DFT results

formula & case & method & remark & result \\
\hline
amorphous SiO2 with 4.1 OH per nm² & reaction O-H* + RuCpEt(CO)2 → O-RuEt(CO)2* + CpH (RuCpEt(CO)2 = dicarbonyl(cyclopentadienyl)(ethyl)ruthenium), 1.45 nm² cell, gas at 10 Pa & transition-state theory on rev-vdW-DF2//r²SCAN+rVV10 & this method missed its lab check on sticking probabilities; one patch of a glass that a learned potential made; the adsorbed and transition states count from slightly different forms of the surface; the reference surface relaxed to a lower form; the slab has a lower form; with estimated vibrations & log10(net TOF / s⁻¹) at 150 °C, without competing reactions -10.4; log10(net TOF / s⁻¹) at 250 °C, without competing reactions -8.1; log10(net TOF / s⁻¹) at 350 °C, without competing reactions -6.6; log10(net TOF / s⁻¹) at 450 °C, without competing reactions -5.5 \\
H-terminated Ge(110) except at the reaction site & reaction PH2C(CH3)3(g) → PHC(CH3)3* + H* (dissociative adsorption) at two bonded surface atoms (bare Ge and bare Ge), lateral cell area of 1.36 nm² & transition-state theory on rev-vdW-DF2//r²SCAN+rVV10 & r2SCAN+rVV10 missed its lab check on barriers & log₁₀ of the first-order rate constant for reaction from the adsorbed state, in s⁻¹, at 300 °C 4.8; log₁₀ of the first-order rate constant for reaction from the adsorbed state, in s⁻¹, at 400 °C 6.0; log₁₀ of the first-order rate constant for reaction from the adsorbed state, in s⁻¹, at 500 °C 6.9 \\